| crystal | symmetry | system | method | remark | ΔEf [eV/atom] |
|---|---|---|---|---|---|
| monoclinic Mg2LuSbO6 | C2/m, No. 12 | - | MACE-MPA-0 (machine-learned potential) | - | -2.61 |
| NpNi2Ge2 | I4/mmm | - | r2SCAN meta-GGA | not the ground state | -0.53 |
| Mo3Mg | Pm-3n | - | DFT-LDA | - | 0.25 |
| orthorhombic Ru4SiGe | Pmc21, No. 26 | - | BEEF-vdW | - | -0.24 |
| tetragonal Ba2HFBr2 | P-4m2, No. 115 | - | PET-MAD-S 1.6 (machine-learned potential) | - | -2.64 |
| Sr2SnF8 | C2/m | - | PET-MAD-S 1.6+D3(BJ) (machine-learned potential) | - | -3.62 |
| Rh7Cd | Fm-3m | - | HSE06 hybrid DFT | - | 0.00 |
| orthorhombic CoNiPt2 | Pmmm, No. 47 | Pmmm configuration, 17% heteroatomic pairs | DFT (PBEsol) | - | -0.09 |
| Re5In | Cmmm | - | MS-B86bl | - | 0.38 |
| cubic Pd6Mg2B | Fm-3m, No. 225 | - | r2SCAN meta-GGA | - | -0.61 |
| monoclinic Hf2ZrS3Se3 | Cm, No. 8 | - | r2SCAN+D3(BJ) | - | -1.72 |
| orthorhombic FrKMnF5 | Pmmm, No. 47 | - | HSE06 hybrid DFT | - | -2.87 |
| tetragonal Ru4FeAl3 | P4/mmm, No. 123 | - | r2SCAN meta-GGA | - | -0.56 |
| rhombohedral Y3Lu3Zn2N2 | R-3m, No. 166 | - | r2SCAN meta-GGA | - | -0.94 |
| tetragonal Zn2TeSe | P-4m2, No. 115 | - | MACE-MPA-0 (machine-learned potential) | - | -0.59 |
| hexagonal Zr2N2Te | P63/mmc, No. 194 | - | DFT (PBEsol) | - | -1.56 |